PBEsol run on InAl2N3 [Cc], (001) biaxial strain, ε = -0.75% finished: electron effective mass m* = 0.24 m_e
LDA+U run on Sr2ZrTiO6 [Amm2] (remark: doubtful) finished: electron effective mass m* = 0.70 m_e
PBEsol run on ordered Ga0.125Al0.875P [R3m] finished: electron effective mass m* = 0.33 m_e
PBEsol run on HfSn3O8 [C2/m] finished: electron effective mass m* = 0.27 m_e
PBEsol run on NaInSTe [I2_12_12_1] finished: electron effective mass m* = 0.20 m_e
r2SCAN+D4 run on InBiSb4Se6Te3, sheet, +2.4% biaxial strain in its plane finished: electron effective mass m* = 0.29 m_e
PBEsol run on Cs2HgSe2 [Pbam] finished: electron effective mass m* = 0.41 m_e
PBE run on HgPb2TeO6 [Fm-3m] (remark: doubtful: the gap is so narrow that the bands may be inverted) finished: electron effective mass m* = 0.25 m_e
PBE run on AlGa3SbP3 [R3m], on the lattice of AlGa3AsP3 finished: electron effective mass m* = 0.17 m_e
TASK run on Ag2LiScCl6 [Fm-3m], P = 4.5 GPa finished: electron effective mass m* = 0.44 m_e
r2SCAN run on ordered Ge0.5Si0.5O2 [P6_3], P = 12 GPa finished: electron effective mass m* = 0.52 m_e
LAK run on ordered AlP0.4As0.4Sb0.2 [R3m] finished: electron effective mass m* = 0.37 m_e
PBE+D3(BJ) run on MoSSe [P-6m2] finished: electron effective mass m* = 0.65 m_e
PBE run on Li2GeTeO6 [R3] finished: electron effective mass m* = 0.55 m_e
PBEsol run on MnSe2O6 [P21/c], +1.5% uniaxial strain along [001] finished: electron effective mass m* = 1.69 m_e
PBE run on ordered SnS0.25Se0.75 [Pm] finished: electron effective mass m* = 0.17 m_e
PBE run on Zn2GaAl3O8 [Cm] finished: electron effective mass m* = 0.30 m_e
PBEsol run on ordered Li3OCl0.5Br0.5 [P4/mmm], (001) biaxial strain, ε = -2% finished: electron effective mass m* = 0.42 m_e
PBEsol run on ordered Ga0.5Al0.5BN2 [Amm2], [100] axis strained uniaxially by -1% finished: electron effective mass m* = 0.48 m_e
PBE run on InP, (001) biaxial strain, ε = -1% finished: electron effective mass m* = 0.04 m_e; vs measured: unstrained InP (F-43m): electron mass = 0.075 m_e (band edge)
r2SCAN run on GeP, free-standing 2D crystal, under an in-plane biaxial strain of -1% finished: electron effective mass m* = 0.27 m_e
SCAN run on AlBiFe2O6 [R3] finished: electron effective mass m* = 1.72 m_e
PBEsol run on Mg2SnSiN4 [I-4], +2% biaxial strain in the (001) plane finished: electron effective mass m* = 0.25 m_e
rev-vdW-DF2 run on CrCoCl3Br3 [R3] finished: electron effective mass m* = 3.50 m_e
PW91 run on PtSe2, free-standing 2D crystal, uniaxial strain of -2.4% in the sheet plane, transverse to the shortest primitive vector (remark: doubtful) finished: electron effective mass m* = 0.28 m_e
PBE run on InGa2N3 [R3], (0001) biaxial strain, ε = +2.4% finished: electron effective mass m* = 0.07 m_e
r2SCAN+rVV10 run on CdI2-type HfSe2, [11-20]–[0001] shear strain: +1.2% (remark: doubtful) finished: electron effective mass m* = 0.44 m_e
r2SCAN run on ordered Hf0.5Ti0.5O2 [Pc], [001] axis strained uniaxially by -1.5% (remark: doubtful) finished: electron effective mass m* = 2.95 m_e
GFN1-xTB (tight binding) run on W2MoS3Se3, free-standing 2D crystal, under an in-plane biaxial strain of +2% finished: electron effective mass m* = 0.49 m_e
LDA run on Hf3ZrSe8 [P-1] finished: electron effective mass m* = 0.44 m_e
PBEsol run on ordered Rb0.5Li0.5CuTe [P-3m1] (remark: doubtful) finished: electron effective mass m* = 0.13 m_e
SCAN run on ordered SnHfS3.5Se0.5 [P3m1] finished: electron effective mass m* = 0.45 m_e